1. vanadium dioxide (VO2) (P-1), (100) surface plane, 9.2 Å thin film: HSEsol (remark: doubtful: this k-mesh is coarse for a metal) electron affinity 6.20 eV
2. RbNbAsO5Cl (P4/nmm), neutral O vacancy (1-fold site), 36-atom cell: DFT-HSE06 calculated largest energy gap near the Fermi level 3.023 eV, calculated energy gap between occupied and unoccupied states 1.709 eV, total magnetization of the cell 2 μB, largest local magnetic moment (spin contribution) 1.142 μB
3. (11-20)-oriented CuNi2Co surface (R-3m), 3.7 Å thin film: BEEF-vdW work function φ 4.58 eV
4. In2Al2P3As (Cm), neutral Al vacancy (next to 4 P), 32-atom cell: DFT-r2SCAN calculated largest energy gap near the Fermi level 1.595 eV, calculated energy gap between occupied and unoccupied states 0.000 eV
5. (110)-oriented AlFeCrHf surface (F-43m), 8.6 Å thin film: DFT-PBEsol work function φ 4.38 eV
6. Sc2Te3 (P21/m), (010) surface, 10.1 Å film: WC electron affinity 4.47 eV
7. NbZr4C5 (R-3m): r²SCAN+D3(BJ) D(E) averaged from about 0.4 eV below to about 0.4 eV above E_F 0.215 states/eV per atom
8. ScHf2Rh4Zn (R-3m), (10-10) surface, 3.9 Å film: DFT-PBEsol D(E) averaged from about 0.2 eV below to about 0.2 eV above E_F 0.612 states/eV per atom
9. (110)-oriented AlFe2Si surface (P4/mmm), 11.8 Å thin film: DFT-r2SCAN D(E) averaged from about 0.2 eV below to about 0.2 eV above E_F 0.451 states/eV per atom, spin polarization near E_F -27.72 %, largest local magnetic moment (spin contribution) 2.280 μB
10. lanthanum indate (LaInO3) (P21/m), point defect Vac_La^0, cell size N_atoms = 30: HISS calculated energy gap between occupied and unoccupied states 2.205 eV, total magnetization of the cell 3 μB, largest local magnetic moment (spin contribution) 0.837 μB
11. Rh3Ir3Pu2B4 (P6/mmm), point defect Ir_Rh^0, pure-element reservoirs, 24-atom supercell: DFT (LDA) (remark: doubtful: it includes the strain energy of another functional's geometry) defect formation energy 0.09 eV
12. VNi2Al (P4/mmm), (110) surface, 3.7 Å film: PET-OMat-S (machine-learned potential) surface energy 2.10 J m-2
13. SrSiAs2O8, (100)-oriented slab, ca. 12 Å thick, in the ordered crystal's own setting, outermost O sites occupied by Se: HISS calculated band gap 0.18 eV
14. orthorhombic silicon diarsenide, 2D sheet, 3-layer stack: r²SCAN+D3(BJ) ionisation energy 5.20 eV
15. CsNiC3N3S3 (P21/c): PBEsol+U largest local magnetic moment (spin contribution) 1.628 μB
16. CuPt2Co, (110)-oriented slab, ca. 8 Å thick, outermost cobalt exchanged for rhodium: DFT-HSE06 work function φ 5.08 eV
17. Zn2WTi3 (P4/mmm), point defect Ga_Zn, on 1 of 8 sublattice sites: DFT-HSE06 substitutional energy -0.95 eV
18. NiIr2Fe (I-4m2): DFT-HSE06 (remark: doubtful: it includes the strain energy of another functional's geometry) formation enthalpy -0.09 eV/atom
19. BiSb3Se4Te2, P substituting for Te (next to 1 Bi and 5 Sb) in a sheet, 1 in 4: DFT-r2SCAN (remark: doubtful) work function φ 5.71 eV
20. Al4Ti2Hf (I4/mmm), point defect Pb_Al, on 1 of 16 sublattice sites: MS-PBEl (remark: doubtful: it includes the strain energy of another functional's geometry) substitutional energy 0.89 eV
21. ScNi2Ag (P4/mmm), Lu substituting for Sc, 25% Lu: DFT-HSE06 (remark: doubtful: differences from other cells or methods may come from unequal k-meshes, smearings or other settings) D(E) averaged from about 0.4 eV below to about 0.4 eV above E_F 0.293 states/eV per atom
22. Hf6GeAs2 (P31m): DFT-PBEsol D(E) averaged from about 0.4 eV below to about 0.4 eV above E_F 0.451 states/eV per atom
23. Co3Mo4 (P6/mmm), substitutional vanadium impurity at the molybdenum site (14-fold site), 25% V-doped: DFT-r2SCAN unit-cell edge length a 4.716 angstrom, cell parameter along the c axis 4.615 angstrom, average distance from the dopant site to its 14 nearest neighbors 2.718 angstrom, ΔV/V (per-atom volumes) -3.147 %
24. Mg4Pt5Sn6 (Cm): r²SCAN+D3(BJ) D(E) averaged from about 0.4 eV below to about 0.4 eV above E_F 0.376 states/eV per atom
25. RhPCl2 (P3m1), sheet, 3 layers: r²SCAN+D3(BJ) (remark: doubtful) ionisation energy 7.40 eV
26. AlZn2BaGe (I4mm): BLYP D(E) averaged from about 0.2 eV below to about 0.2 eV above E_F 0.334 states/eV per atom
27. tritin tetroxide (Sn3O4) (P21/c): r²SCAN+rVV10 unit-cell edge length a 8.143 angstrom, unit-cell parameter b 4.843 angstrom, cell parameter along the c axis 5.751 angstrom
28. Rb3As2 (C2/c), (110) surface, 12.6 Å film: DFT-r2SCAN work function φ 1.90 eV
29. FeTi3S6 (P-31c), point defect Vac_Fe^0, cell size N_atoms = 40: DFT-r2SCAN average outward movement of the atoms coordinating the defect site 0.052 angstrom, maximum change in position of a host atom 0.110 angstrom
30. (110)-oriented ZnHgTe2 surface (I-42d), 8.9 Å thin film: MS-B86bl ionisation energy 5.00 eV
31. ScAu4Zn3 (P4/mmm), neutral Zn vacancy (site 3 of 3), 32-atom cell, from the pure elements: WC (remark: doubtful: it includes the strain energy of another functional's geometry) defect formation energy 1.31 eV
32. AlCuPt2 (P4/mmm), point defect Ca_Pt, on 1 of 16 sublattice sites: r²SCAN+SOC (remark: doubtful: it includes the strain energy of another functional's geometry) substitutional energy 1.95 eV